Calculated properties

| crystal | symmetry | system | theory | remark | result |
|---|---|---|---|---|---|
| a single Ga adatom on Si(111), with one Cl on each top Si atom | - | - | HSE06+D3(BJ)//r2SCAN+rVV10 | the same calculation in r2SCAN+rVV10 missed its lab check on metal adatoms; the program warned about an electronic state; may depend on the cell and k-mesh | adsorption energy referenced to the isolated gas-phase atom (negative if bound) -1.564 eV |
| adsorbate-free β-Si3N4(0001) surface | - | gain peak (mostly the antisymmetric deformation of CH3 bonded to N; the lower in wavenumber of 2 such) in the infrared difference spectrum (after less before, reacting groups only, field normal to the surface, 20 cm-1 line width) of the step SiMe3(NMe2) → SiMe3* + NMe2*, cell covering 1.5 square nanometres | r2SCAN+rVV10 | not checked against measurements; the product may have lower forms | ΔIIR gained per cell (equal-height single line) 5.0 km/mol |
| HZO | Pc | complex of an Y dopant on a Hf site and a W dopant on a Hf site (YHf–WHf), polar orthorhombic phase, Hf and Zr in alternate (001) planes, charge -1, spin 1, about C1 symmetry, nucleus: Hf with 7 O at 2.05 to 2.25 Å, 3.53 Å from the atom with the most spin | HSE06 | hardly checked against measurements for such a metal; the isotropic part lacks core polarization | A_iso(¹⁷⁷Hf) 4.40 MHz; ¹⁷⁷Hf dipolar HFC A_dip (A∥ = A_iso + 2A_dip) 0.28 MHz |
| H at an interstitial site in amorphous In-W oxide (In:W = 5:1 at. ratio) | - | 165-atom model no. 3 | HSE06 (relaxed in HSE06) | a learned potential made the glass; not checked against measurements; the RPA puts such levels lower in energy | (+1/-1) CTL below the CBM (minimum-energy site for each charge, hydridic H only at -1) -0.53 eV; EC − ε(+1/-1) with each charge state at its lowest-energy site -0.04 eV |
| a single Pt adatom at a B step (with a triangular microfacet) of Al(111) | - | - | PBEsol | the adatom is metastable, as it's lower once it enters or rearranges the surface | adatom energy at the step bottom relative to the terrace -1.175 eV |
| TaN | Fm-3m | free-standing 3.08 nm thick (100) film, 14 atomic layers | PBEsol on rescaled r2SCAN geometries | partly reconstructed from the ideal cut | DOS at EF 0.401 states/(eV atom) |
| alpha-aluminum oxide | R-3c | complex of a vacancy on the Al sublattice and a Hf dopant on an Al site (VAl–HfAl), charge -2, atom: O with 3 Al at 1.75 to 1.84 Å, 2.1 Å from the defect | r2SCAN | - | net Bader charge on O in the ground state -1.64 e; defect-induced change in the Bader charge on oxygen 0.03 e |
| monoclinic (P21/c) ZrO2 with Mg on 3.12% of the cation sites, compensating vacancies on 1.56% of the O sites and uncompensated vacancies on 3.12% of the O sites | - | stress-free, one quasi-random Zr31MgO61 cell | r2SCAN | not checked against measurements | calculated bandgap energy (counting any defect levels) 1.00 eV |
| a-InGaO (In:Ga = 1:2) | - | In atom (bonded to 6 O; to 5 O without the defect; 3.27 Å from the defect) at an O vacancy holding one H (charge -1; as H on metal; the missing O was bonded to 1 In and 2 Ga; nearest metals Ga at 1.5 Å, In at 1.6 Å, Ga at 2.3 Å, Ga at 3.3 Å and In at 3.4 Å) | r2SCAN | not checked against measurements; a learned potential made the glass; metals trap two of the electrons, and in HSE06 such forms are almost never as stable as charge +1; without the cell's charged background, about 0.2 eV higher per unit of positive charge; with the core hole its sign may differ | In 1s XPS binding energy shift (initial-state approximation) referenced to the mean of all In sites in the defect-free film 0.72 eV; initial-state contribution to the In 1s binding energy shift, referenced to the same atom with no defect present 0.32 eV |
| third TS of aqueous Si–N bond scission by H3PO4 in SiF3-N(SiH3)2 (a molecular model of silicon nitride) | - | 2 further explicit waters, etchant at 1 mol/L, associative path; at this point: 2 H transfers | ωB97M-V/SMD//B3LYP-D4 | - | Wiberg bond order (WBO) of the silicon–nitrogen bond to the leaving group 0.62; IAO charge on the central Si atom 1.97 e; q_IAO(leaving N) -1.26 e |
| (2×2)-O/Ru(0001) (0.25 ML, hcp hollow) | - | C atom (bonded to 3 H and Si; one of 3 alike) of intact adsorbed SiMe3(OH), coverage = 0.99/nm2 | RPBE ΔSCF on r2SCAN+rVV10 geometries | not checked against measurements; the hole is probably overscreened in this small cell | core-level C 1s binding-energy shift (relative to C bonded to 3 H and Si in gaseous SiMe3(OH), after adding the adsorbate-free surface's work function) -0.68 eV |
| single indium adatom at an A-type step, with its square microfacet, on Pd(111) | - | - | transition-state theory on r2SCAN+rVV10 with PBEsol's prefactor | this method missed its lab check on barriers; the slab's magnetism may be an artefact; the prefactor is assumed, and may be tenfold off | exchange rate per path for step descent at 25 °C 100000 s⁻¹; exchange rate per path for step descent at 100 °C 2.8e+06 s⁻¹; exchange rate per path for step descent at 250 °C 1.2e+08 s⁻¹; exchange rate per path for step descent at 400 °C 9.9e+08 s⁻¹ |
| clean Rh(111) | - | O atom (in CO; bonded to C; O-C 1.15 Å) of reacted Cr(CO)6 (split into C4CrO4 (on Rh) and 2 × CO (on Rh)), coverage = 1.01/nm2 | RPBE ΔSCF on r2SCAN+rVV10 geometries | its lab check passed, but had no case like this; other products may be lower | O 1s BE (vs. EF, one-point calibration to experiment) 531.97 eV |
| an O vacancy near the interface of orthorhombic Hf0.5Zr0.5O2(100) on amorphous Al2O3 | - | 0.7 Å into the amorphous Al2O3 from interface 1, at a site bonded to 2 Al + 1 Hf | HSE06 | one site in one model; the glass itself may hold the carrier; this method missed its lab check | CTL (+1/0) relative to the o-Hf0.5Zr0.5O2 VBM 4.76 eV; (+1/0) transition level below the conduction band minimum of orthorhombic Hf0.5Zr0.5O2 0.81 eV; (+1/0) charge transition level above the VBM of amorphous Al2O3 4.40 eV; E_CBM(a-Al2O3) − ε(+1/0) 1.03 eV |
| SiH2Cl2* dissociation to SiH2Cl* and Cl* on the Co/Si-terminated CoSi(100) surface at a preadsorbed CH2CHCH2 coverage of 3.4 nm⁻² | - | 1.17 nm² of surface per periodic cell | harmonic transition-state theory on RPBE//rev-vdW-DF2 | the layer rearranges into a higher form than its reference, and a lower one may exist; the saddle has no imaginary mode on a rigid slab | log10 kb (s⁻¹ per site, unit coverages) at 300 °C 5.6 |
| reaction AlH(CH3)2* → AlH(CH3)* + CH3* on Al-terminated θ-CuAl2(001) precovered with 1.1 iPr-amd per nm² | - | 1.83 nm² cell, iPr-amd: N,N'-diisopropylacetamidinate | rev-vdW-DF2 | this method puts whole depositions too far uphill | energy change of the surface reaction, each species adsorbed on its own -0.06 eV |
| beta-Ga2O3 | C2/m | Li on Ga's site next to a vacancy of O, charge +2, spin 1, on the Ga site with 4 O at a mean 1.84 Å and the O site with 3 Ga at a mean 1.91 Å, about Cs symmetry | PBEsol on HSE06 geometries | - | total spin population on the Ga atoms -0.03 electrons; total spin population on the Li atoms 0.00 electrons; total spin population on the O atoms 2.04 electrons |
| Ge:S (Fd-3m, [S] = 6.8×10²⁰ cm⁻³, 1.56% of Ge sites) | - | neutral dopants arranged periodically, fixed undoped r2SCAN cell, without spin-orbit interaction, Ec evaluated at L | TASK on r2SCAN geometries | not checked against measurements; its carriers are neither clearly free nor bound | conduction band energy at the Γ point with respect to the CBM in the pristine host -0.077 eV; undoped-host conduction valley offset from the CBM at 0.81 along Γ→X 0.439 eV; Δ-valley shift with respect to the CB edge due to doping (valley at 0.81 of Γ→X) 0.178 eV |
| rhodium aluminide | Pm-3m | Os in solid solution, rich limits from the elemental reference phases or the onset of spontaneous vacancy formation, neglecting secondary compound phases | r2SCAN | this method missed its lab check | equilibrium activation energy Q for diffusion via Rh vacancies in the Rh-rich limit, measured from its lowest-energy site 6.65 eV; Q (V_Rh mechanism, equilibrium, Al-rich, from the most stable site) 4.86 eV |
| gas-phase ion-pair formation e⁻ + Sc(NH2)(NEtMe)2 → Sc(NEtMe)2⁺ (rearranged) + NH2⁻ + e⁻ | - | - | ωB97M-V//ωB97X-D3(BJ) | not checked against measurements | 0 K thermochemical threshold energy 8.50 eV |
| reaction Zr(N(CH3)2)2* + H* → Zr(N(CH3)2)* + HN(CH3)2* on Al-terminated D023-ZrAl3(110) | - | - | RPBE//rev-vdW-DF2 | the saddle is only one stage's, and another may be higher; DFT didn't follow the whole path | E_act vs. separately adsorbed reactants 0.97 eV |
| Ge(100)-(2×1) surface with one OH and one H per dimer (all OH on the same side of the dimer row) | - | etch step (*Ge)2(*GeH)Ge(OH) + HF(g) → (*Ge)(*GeH)GeF(OH) + *GeH (HF breaking the Ge-Ge back bond), reacting Ge with initial Ge–O 1.80 Å and Ge–Ge 2.44, 2.45, 2.52 Å, 2.44 Å bond cleaved, 1.28 nm² supercell | r2SCAN+rVV10 | not checked against measurements | initial-state adsorption energy Ead (negative for binding) -0.83 eV; product energy minus the sum of the isolated reactant energies -0.13 eV |
| low quartz (silicon dioxide) | - | complex of Cu at an interstitial site and a Ga dopant on a Si site (Cu(i)–Ga(Si)), charge +1, spin 1/2, about C1 symmetry, nucleus: Ga with 4 O at 1.74 to 1.91 Å, part of the defect, 2.8 Å from the atom with the most spin | DD-PBE0 on HSE06 geometries | - | atomic spin population (Voronoi partitioning) -0.001 electrons |
| clean Ta(110) | - | ordered monolayer of the amine C4H11N (R-NH2 → RNH2*, R = butyl), 3.72 molecules/nm², 2 per cell | r2SCAN+rVV10 on rev-vdW-DF2 geometries | not checked against measurements | per-molecule reaction energy ΔEr (from the uncoated surface and gaseous reactant, ΔEr < 0 favorable) -1.38 eV; work function of the bare surface 5.01 eV |
| osmium | P63/mmc | one fluorine atom captured by a single vacancy, F adjacent to 3 Os, relative to the vacancy-free host and F2 gas | r2SCAN+rVV10 on rescaled r2SCAN geometries | not checked against measurements | heat of solution without zero-point correction 2.98 eV; dissolution energy with r2SCAN zero-point correction 3.01 eV |
| five-coordinate site of α-AlF3(01-12) | - | ligand transfer F* + Si(CH3)3(NMe2) → NMe2* + SiF(CH3)3, which hands NMe2 to a top Al atom (originally bonded to 5 F), simulation cell with a 1.92 nm² cross-section parallel to the surface | r2SCAN+rVV10 | the product has a lower form | zero-point correction to ΔEr, non-interacting reactants to non-interacting products -0.01 eV |
| the gas-phase silylation NbBr5 + Si2Cl6 → Nb(SiCl3)Br4 + SiBrCl3 | - | - | transition-state theory with Eckart tunneling on ωB97M-V//ωB97X-D3(BJ) | not checked against measurements | log10 of the high-pressure-limit rate constant (cm³ molecule⁻¹ s⁻¹) at 100 °C -41.1; log10 of the high-pressure-limit rate constant (cm³ molecule⁻¹ s⁻¹) at 200 °C -35.8; log10 of the high-pressure-limit rate constant (cm³ molecule⁻¹ s⁻¹) at 300 °C -32.4; log10 of the high-pressure-limit rate constant (cm³ molecule⁻¹ s⁻¹) at 400 °C -29.9 |
| gas-phase ion-pair formation e⁻ + MnEt(CO)4 → MnEt(CO)3⁻ + CO⁺ + e⁻ | - | - | r2SCAN-D4//ωB97X-D3(BJ) | not checked against measurements; the double hybrid and the other functionals disagree | 0 K thermochemical threshold energy 13.72 eV |
| amorphous In-Zn oxide (In:Zn = 5:1) | - | In atom (bonded to 5 O; to 6 O without the defect; 2.44 Å from the defect) at an O vacancy (charge 0; the missing O was bonded to 3 In; nearest metals In at 2.3 Å, In at 2.3 Å, In at 2.4 Å, In at 2.8 Å and In at 3.2 Å) | r2SCAN | such values missed their lab check, which had only other elements; a learned potential made the glass | C_Q (e²qQ/h) of ¹¹⁵In 234 MHz; electric-field-gradient (EFG) asymmetry η 0.41 |
| zincblende gallium(III) arsenide | F-43m | complex of H at an interstitial site and a Ga-on-As antisite (H(i)–Ga(As)), charge 0, spin 1/2, about Cs symmetry, nucleus: Ga with 3 As at 2.43 to 2.45 Å, 1 Ga at 2.57 Å and 1 H at 2.74 Å, 2.57 Å from the atom with the most spin | r2SCAN on HSE06 geometries | the isotropic part lacks core polarization; in a test radical the isotropic part was over 25% off the all-electron value | isotropic hf interaction constant a of ⁶⁹Ga 263 MHz; b(⁶⁹Ga) (axial hf term, A∥ = a + 2b) 65.1 MHz |
| gaseous AlH2(NEtMe) | - | name: (ethylmethylamido)dihydridoaluminium | binary-encounter-Bethe (BEB) theory on G0W0 levels//ωB97X-D3(BJ) | not checked against measurements | σ_ion (total, electron impact, 70 eV) 15.3 Å²; σ_ion (total, electron impact, 100 eV) 14.7 Å²; σ_ion (total, electron impact, 200 eV) 11.4 Å²; σ_ion (total, electron impact, 500 eV) 6.54 Å²; σ_ion (total, electron impact, 1000 eV) 3.93 Å² |
| clean TiN(100) | - | reaction TaCl5 → TaCl4* + Cl* (dissociative adsorption), cell cross-section 1.16 nm² parallel to the surface | RPBE//r2SCAN+rVV10 | not checked against measurements | pre-reaction adsorption energy, negative when bound -2.15 eV; reaction energy with the separated reactants as the zero of energy, to the product -1.97 eV |